Within r²SCAN+rVV10, In and Y co-doped wurtzite AlN (16.7% and 16.7% of cation sites, respectively) (stress-free, single Al32In8Y8N48 special quasirandom structure, collective polarization reversal through the hexagonal-BN-like intermediate) is found to have a volume per cation site (at the transition state) of 23.51 Å³, a c/a ratio (at the transition state) of 1.297 and a computed band gap (at the transition state) of 2.1 eV. A substitutional Pt impurity at the Al site (PtAl) in IrAl in Pm-3m, cubic was studied in DFT (r2SCAN) (remark: not checked against measurements; the ideal crystal is unstable in this method; may not be converged with the cell's size), where its solution energy (against bulk Pt and bulk Al) equals 2.86 eV.